Computed values

## Si2H6 adsorbed on the Ni/Si-terminated (111) surface of NiSi precovered with 1.9 Me-amd per nm², 1.54 nm² cell, Me-amd: N,N'-dimethylacetamidinate
rev-vdW-DF2 results
remark: an adsorbed state may be short-lived; the search may have missed a lower arrangement of the layer
net Bader charge of the adsorbate: -0.05 e
Δφ on adsorption: 0.53 eV
maximum harmonic vibrational wavenumber of the adsorbate: 2155 cm⁻¹

## intermediate in the gas-phase ligand-exchange reaction PtF6 + BCl3 → PtClF5 + BCl2F, triplet, whose only reacting bonds are the old Pt-F and the new B-F
ωB97M-V//ωB97X-D3(BJ) results
remark: not checked against measurements; strong spin-orbit coupling is left out
H_rel (298 K, separated reactants as zero): -107.4 kJ/mol

## Ni2Al3 (P-3m1, No. 164), vacancy-mediated migration of Sn, substitutional on the Al site, paired with an Al vacancy, chemical potentials limited by the elemental phases or spontaneous vacancy formation, competing compounds neglected
optB86b-vdW on r2SCAN geometries results
remark: the same calculation in r2SCAN missed its lab check; an upper bound; diffusion in real samples may be far faster
Q with thermal equilibrium vacancies (Ni-rich limit): 2.45 eV
Q with thermal equilibrium vacancies (Al-rich limit): 3.48 eV

## RhSi (Pnma), Al migration by the vacancy mechanism, on Si's site, paired with a vacancy of Si, axes b < a < c, rich limits set by the pure elements or spontaneous vacancies, ignoring other compounds
r²SCAN results
remark: this method missed its lab check; diffusion in real samples may be far faster
Q with thermal equilibrium vacancies (Rh-rich limit): 2.22 eV
Q with thermal equilibrium vacancies (Si-rich limit): 3.91 eV

## the reaction cyclo[C(CHC)CH(O)CHCHCH]* → cyclo[C(CHC)CH(O)CHCCH]* + H* on Rh(100)
harmonic transition-state theory on optB88-vdW//rev-vdW-DF2 results
remark: the same calculation in rev-vdW-DF2 missed its lab check on barriers
200 °C forward rate constant, log10(k/s⁻¹): 3.8
300 °C forward rate constant, log10(k/s⁻¹): 5.5
400 °C forward rate constant, log10(k/s⁻¹): 6.7
common logarithm of the rate constant of the back reaction in s⁻¹ per site, at 300 °C and unit coverages: 9.0

## amorphous In-Ga-Zn oxide (In:Ga:Zn = 3:2:1), O atom (bonded to 3 In and 1 Ga at 1.86 to 2.54 Å), defect-free, quenched sample 8
r²SCAN results
remark: such values missed their lab check; a learned potential made the glass
¹⁷O quadrupolar coupling constant C_Q: -2.97 MHz
asymmetry parameter of the nuclear quadrupole interaction: 0.43

## zinc-blende InP (F-43m), vacancy of P next to interstitial H, charge +2, C3v symmetry, local vibrational mode: the highest of 2, mainly a stretch of In-H
r²SCAN results
remark: the neighbours' giving way would lower it by roughly 2%
anharmonic fundamental wavenumber without mode coupling: 1265 cm⁻¹
anharmonic v = 0 → 2 transition wavenumber: 2439 cm⁻¹
anharmonic fundamental frequency with H replaced by D: 917 cm⁻¹
anharmonic isotopic frequency ratio ν_H/νD: 1.380
relative anharmonic correction to the harmonic frequency: -6.6 %

## OH-terminated α-cristobalite SiO2(101), 4.9 single SiOH/nm², reaction O-AlMe(OiPr)* + OH → O-Al(OH)(OiPr)* + Me (ligand's substitution by a radical; following O-H* + AlMe2(OiPr) → O-AlMe(OiPr)* + CH4; the grafted Al is bonded to one O and one OH of the surface), lateral cell area of 1.63 nm²
ωB97M-V//r2SCAN+rVV10 with a CCSD(T) cluster correction results
remark: not checked against measurements; a barrierless path may exist; the saddle may be that of another motion
saddle-point energy relative to the separated reactants: -1.30 eV
reverse activation energy from the adsorbed products: 1.02 eV

## a Si vacancy near the interface of Al2O3 on 4H-SiC(0001), 3.3 Å into the 4H-SiC from interface 1, the Si face, (0001), of 4H-SiC against Al2O3, at a site bonded to 4 C
HSE results
remark: one site in one model; one charge is only metastable; this method missed its lab check
position of the -3/-4 charge transition level relative to the valence-band maximum of 4H-SiC: 3.27 eV
-3/-4 transition level below the CBM of 4H-SiC: -0.14 eV
ε(-3/-4) − E_VBM, a-Al2O3: 4.82 eV
(-3/-4) charge transition level below the CBM of amorphous Al2O3: 0.62 eV

## bilayer of GaSe-type Ga2SSe (S-Ga-Ga-Se from the bottom) on GaSe in AbbA CbbC stacking, atomic planes listed from the bottom, A/B/C for anions, layers strained to share one in-plane unit cell
rev-vdW-DF2 with spin-orbit coupling results
remark: not checked against measurements
valence band edge vs. the vacuum level above the top surface (at 0.14 of the way along Γ→K): -5.541 eV
layer 1 contribution to the VBM (layers counted from the bottom): 64 %
layer 2 contribution to the VBM (layers counted from the bottom): 36 %
vacuum-aligned CBM at the Gamma point (top-side vacuum reference): -4.205 eV
layer-resolved CBM weight (layer 1, numbered bottom to top): 14 %
layer-resolved CBM weight (layer 2, numbered bottom to top): 86 %

## As at the coincidence interface between Cu(111) and bcc Ta(110), 1 solute per 0.78 nm², 14:10 surface unit cell match, twist angle 10.2°, Ta strain 3.1% and -2.7%
RPBE results
remark: the same calculation in r2SCAN missed its lab check; an idealized interface, with no sites tried inside the Ta; the conductor would break within itself first
Rice-Wang strengthening energy per solute atom (positive = strengthening, negative = embrittling), solute remaining on the Cu surface: -0.40 eV

## amorphous mixed oxide of indium, gallium and zinc in the atomic proportions 10:1:1, In atom (bonded to 6 O; 3.71 Å from the defect) at an O vacancy holding one H (charge -1; as H on metal; the missing O was bonded to 2 In and 1 Ga; nearest metals In at 1.6 Å, In at 2.1 Å, Ga at 2.4 Å, Zn at 3.6 Å and In at 3.9 Å)
HSE06 on r2SCAN geometries results
remark: such values missed their lab check, which had only other elements; a learned potential made the glass; it may ionize in a larger cell; metals trap two of the electrons, and in HSE06 such forms are almost never as stable as charge +1
QCC C_Q for In-115: -156 MHz

## free-standing (101) slab of polar orthorhombic (Pca21) HfO2 with 8 cation layers, bulk polarization along c, N in place of O on the positive termination and H⁺ bound to the negative one, 1 of each per 36 Å² cell
r2SCAN+rVV10 results
remark: not checked against measurements; the bare film is only metastable; sensitive to the arrangement of H
ionisation energy minus that of the adsorbate-free film (taken from the bulk valence band edge, mean of both sides): -0.32 eV

## bimolecular gas-phase exchange SiHCl(CH3)2 + AlH3 → SiH2ClCH3 + AlH2(CH3)
transition-state theory with Eckart tunneling on PW6B95-D3(BJ)//ωB97X-D3(BJ) results
remark: not checked against measurements
decadic logarithm of the reaction rate constant in cm³ per molecule per second at 100 °C in the high-pressure limit: -24.4
decadic logarithm of the reaction rate constant in cm³ per molecule per second at 200 °C in the high-pressure limit: -22.2
decadic logarithm of the reaction rate constant in cm³ per molecule per second at 300 °C in the high-pressure limit: -20.8
decadic logarithm of the reaction rate constant in cm³ per molecule per second at 400 °C in the high-pressure limit: -19.8

## surface reaction CH3OH_ads → CH2OH_ads + H_ads on Mo(110) with 10.7 × 10¹⁴ cm⁻² of preadsorbed O, lateral cell area: 1.12 nm²
harmonic transition-state theory on optB88-vdW//rev-vdW-DF2 results
remark: the same calculation in rev-vdW-DF2 missed its lab check on clean surfaces' barriers; the layer has a lower arrangement that the search missed; any barrier to entering the layer is left out
log10 of the reactive sticking probability at 300 °C, assuming no blocking by the layer: -5.3

## RuO4* → RuO3* + O* on Ru(0001) precovered with 5.9 CH3/nm², lateral cell area: 1.02 nm²
rev-vdW-DF2 results
remark: this method missed its lab check on clean surfaces' barriers; an adsorbed state may be short-lived; it may split as it lands
Ea from the adsorbed reactant: 0.10 eV

## WC-type TaN, nearest-neighbor Va_Ta–Ag_Ta pair, in the lowest-energy configuration along its migration path
GGA-PBEsol results
remark: not checked against measurements
relaxation volume: -1.5 Å³

## amorphous InGaO_x (In/Ga = 1/1), O atom (bonded to 4 In; 3.24 Å from the defect) at an O vacancy with one H 2.5 Å away (charge -1; as H on metal; the missing O was bonded to 3 In; the metals nearest to the vacant site are In at 1.6 Å, In at 1.9 Å, In at 2.2 Å, Ga at 3.2 Å and In at 3.5 Å)
r²SCAN results
remark: not checked against measurements; a learned potential made the glass; metals trap two of the electrons, and in HSE06 such forms are almost never as stable as charge +1; without the cell's charged background, about 0.2 eV higher per unit of positive charge; with the core hole its sign may differ
initial-state O 1s core-level shift (CLS) from the mean O binding energy in the defect-free film: 0.10 eV
O 1s binding energy shift in the initial-state approximation, relative to the same atom without the defect: 0.04 eV

## a bilayer of SnSSe (Se-Sn-S from the bottom) on SnS2 in AbC AbC stacking, sites lettered from the bottom, anions in capitals, strained to a common lattice
rev-vdW-DF2 results
remark: not checked against measurements; sensitive to the choice of valence shells
perpendicular distance between facing atomic planes of neighbouring layers: 2.957 angstrom

## amorphous InZnO_x (In/Zn = 2/1), O atom (bonded to 4 In at 2.19 to 2.39 Å), quenched sample no. 3, free of defects
HSE06 on r2SCAN geometries results
remark: such values missed their lab check; a learned potential made the glass
¹⁷O quadrupolar coupling constant C_Q: -3.17 MHz

## bare rutile SnO2(110), gain peak (mostly the Mo-O stretch of O bonded to Mo) in the infrared difference spectrum (after less before, reacting groups only, field normal to the surface, 20 cm-1 line width) of the step MoO2Cl2 → MoO2Cl* + Cl*, 1.3 nm² cell
r2SCAN+rVV10 results
remark: not checked against measurements; the product may have lower forms
IR intensity gain per cell, expressed as a single line of equal peak height: 81 km/mol

## diamond-cubic Ge (Fd-3m), C on Ge's site next to N on Ge's site, net spin 1 μB at charge -2 and 0 μB at charge -3
DD-r2SCAN results
remark: it has rearranged away from the named sites; one charge is never the lowest (negative U); depends on the cell's size; such values missed their lab check
emission FWHM at 0 K for hole capture in charge state -3: 0.06 eV

## B3 AlAs, nearest-neighbor H_i–C_As pair, charge 0, C3v symmetry, local vibrational mode: the 2nd highest of 9, 2-fold degenerate
HSE06 at r2SCAN's lattice results
harmonic wavenumber for a supercell of 64 lattice sites with single-k-point sampling: 716 cm⁻¹

## diamond (C), point defect Mo_C, charge q = 0, 2S = 2
HSE06 (partly with r2SCAN force constants) + T-matrix results
remark: not checked against measurements; leaves out scattering by the defect's spin or reorientation; from a small supercell, whose images affect the defect strongly
lowest phonon resonance frequency (sharp or broad resonance) in the scattering phase shifts: 5.2 THz

## hexagonal GaN, nearest-neighbor F_i–Va_Ga pair, spin magnetic moments of 1 and 0 μB in charge states -1 and -2, respectively
HISS results
remark: such barriers missed their lab check, and real ones can be far lower
classical barrier for electron capture at charge state -1 (configuration-coordinate diagram): 0.26 eV
activation barrier for capture of an electron at charge -1, Marcus model: 0.27 eV
activation barrier for capture of a hole at charge -2, Marcus model: 0.92 eV

## cleavage of chlorine from surface-bound SiCl2I, with SiClI and Cl both staying adsorbed, on Mo5Si3(110) terminated by silicon
RPBE//rev-vdW-DF2 results
remark: not checked against measurements
energy change of the surface reaction, each species adsorbed on its own: -1.27 eV

## Co (Fm-3m, No. 225), (111)[11-2] shear loading, all other σij = 0
GGA-PBEsol results
relative volume change at 1.4% shear strain: 0.0 %
relative volume change at 3.5% shear strain: 0.1 %
relative volume change at 7% shear strain: 0.2 %

## P atom replacing Mo at the coincident-lattice interface between tetragonal MoSi2(110) and the (001) face of TiN, 1 solute per 1.06 nm², 6:12 surface unit cell match, twist angle 1.7°, TiN strain 2.7% and -3.8%
r²SCAN results
remark: not checked against measurements; an idealized interface, with no sites tried inside the TiN
segregation energy at the TiN fracture surface relative to substitutional solute in bulk MoSi2 (negative if favourable): -4.37 eV

## Ni(111) (clean surface), ordered monolayer of the amine C4H11N (R-NH2 → RNH2*, R = butyl), surface density 3.85 molecules per nm², 1 in each cell
optB88-vdW on rev-vdW-DF2 geometries results
remark: not checked against measurements; noisy by about 0.05 eV
work function Φ of the uncoated substrate: 5.39 eV

## a regular O atom near the interface of nitrided SiO2 on the polar faces of 4H-SiC, 1.0 Å into the amorphous SiO2 from interface 1, the Si face, (0001), of 4H-SiC against nitrided SiO2, total charge +1, reaction: H in a bond of the channel → H on the interface's O
r2SCAN + harmonic transition-state theory results
remark: one path at one site in one model; only H's modes are counted; no tunnelling; not checked against measurements
forward kinetic isotope effect, kH/kD, at 125 °C: 2.7
forward kinetic isotope effect, kH/kD, at 400 °C: 1.9
reverse H/D kinetic isotope effect at 125 °C: 4.2
reverse H/D kinetic isotope effect at 400 °C: 2.4

## single Cs adatom on suspended single-layer 1H-MoS2 in which one vertical S pair is replaced by O
r2SCAN+rVV10 results
remark: not checked against measurements
through-plane migration barrier across the sheet from the landing site: 12.63 eV

## gaseous Mg(OH)(Me-amd)⁺, doublet, cation of: (N,N'-dimethylacetamidinato)(hydroxo)magnesium
ωB97X-D3(BJ) results
Mg–O interatomic distance: 1.738 angstrom
r(Mg-N) (center to ligand): 2.124 angstrom
N–Mg–N interatomic angle: 62 degrees
N–Mg–O angle: 149 degrees